Calculated properties

K substituting for La (next to 2 Ge and 1 In) in La4InGe [P21/m] (1 in 16) was studied in hybrid DFT (HSE06), where its electronic density of states near the Fermi level (within about 0.4 eV) equals 0.791 states/eV per atom. Within rMS-RPBEl, Pb incorporated on the Al sublattice (PbAl) in tantalum aluminum silicide (Ta₅AlSi₂) [Fmmm] (1 in 4) is found to have an electronic density of states near the Fermi level (within about 0.4 eV) of 0.299 states/eV per atom. Bi incorporated on the Te sublattice (BiTe) in 1T-NbTe₂ (25% Bi) was studied in WC, where its electronic density of states near the Fermi level (within about 0.4 eV) equals 0.685 states/eV per atom. Within r2SCAN+D3(BJ)+SOC, intermetallic Ag₃Zn₃In [P6₃/m] is found to have an electronic density of states near the Fermi level (within about 0.4 eV) of 0.235 states/eV per atom. Neutral interstitial Y (Yᵢ) in Mg₃Y₃PdAuCu [P3] (27-atom cell) was studied in SCAN+rVV10 (remark: doubtful: a label or description may not fit the structure that was computed), where its electronic density of states near the Fermi level (within about 0.4 eV) equals 0.653 states/eV per atom. barium silver zinc germanide (Ba₂AgZn₄Ge₃) [P4̄m2] was studied in HISS, where its electronic density of states near the Fermi level (within about 0.4 eV) equals 0.266 states/eV per atom. Within DFT (r2SCAN), Nb incorporated on the Pt sublattice (NbPt) in 1T-PtTe₂ (11.1% Nb) is found to have an electronic density of states near the Fermi level (within about 0.4 eV) of 0.375 states/eV per atom. A neutral Mo monovacancy (VMo) (site 1 of 2) in a sheet of tantalum molybdenum sulfide (TaMo₂S₆) (27-atom cell) was studied in hybrid DFT (HSE06), where its electronic density of states near the Fermi level (within about 0.4 eV) equals 0.344 states/eV per atom. A neutral Se monovacancy (VSe) (site 1 of 3) in Pt₃TeS₂Se₃ [P3m1] (36-atom cell) was studied in r2SCAN+D3(BJ), where its electronic density of states near the Fermi level (within about 0.4 eV) equals 0.241 states/eV per atom. A neutral Pd monovacancy (VPd) (site 1 of 5) in ordered Zr₀.₅Ti₀.₅Pd₇ [P4/mmm] (32-atom cell) was studied in r2SCAN-L, where its electronic density of states near the Fermi level (within about 0.4 eV) equals 0.974 states/eV per atom. Within OFR2, intermetallic PdCu₄In [F4̄3m] is found to have an electronic density of states near the Fermi level (within about 0.4 eV) of 0.366 states/eV per atom. A neutral Cr-on-Nb antisite in NbCr [Pm-3m] (32-atom cell) was studied in r2SCAN+rVV10, where its electronic density of states near the Fermi level (within about 0.4 eV) equals 0.977 states/eV per atom. Within optB88-vdW, lanthanum bismuth arsenide (La₄BiAs₂) [P2₁/m] is found to have an electronic density of states near the Fermi level (within about 0.4 eV) of 0.812 states/eV per atom. Within HISS, a neutral In-on-La antisite in CaLa2InO [P4/mmm] (30-atom cell) is found to have an electronic density of states near the Fermi level (within about 0.4 eV) of 0.391 states/eV per atom. intermetallic Au₇Ag₃Sn₂ [P2/m] was studied in DFT-LDA, where its electronic density of states near the Fermi level (within about 0.4 eV) equals 0.361 states/eV per atom. Within DFT (r2SCAN), neutral interstitial Zr (Zrᵢ) in barium scandium zirconium oxide (Ba₂ScZrO₆) [Fm3̄m] (30-atom cell) is found to have an electronic density of states near the Fermi level (within about 0.4 eV) of 0.098 states/eV per atom.